DFT results

At the DFT-PBE level, rhombohedral YScO$_{3}$ (space group R$\bar{3}$c, no. 167) shows a V/N of 12.8 Å^3/atom.